Simulation summary

According to DFT (LDA), the (11-20) facet of trigonal MgCd<sub>3</sub>STe<sub>3</sub> in P3m1, #156 (11.1 Å film) has an ionization energy of 5.5 eV. According to DFT (LDA), a neutral zirconium vacancy (V<sub>Zr</sub>) (site 2 of 2) in hexagonal ZrCuAl in P-6m2, #187 (36-atom cell) has a density of states within about 0.4 eV of the Fermi level of 0.705 states/eV per atom. At the HSE06+D3 level, monoclinic PtS<sub>2</sub>Cl<sub>2</sub> in C2/m, #12 shows a calculated band gap of 1.4 eV. According to r2SCAN+rVV10, a neutral cobalt vacancy (V<sub>Co</sub>) (site 2 of 5) in orthorhombic LaHfCo<sub>10</sub> in Pmmm, #47 (24-atom cell, from the pure elements) (remark: doubtful: it includes the strain energy of another functional's geometry) has a formation energy of 1.3 eV.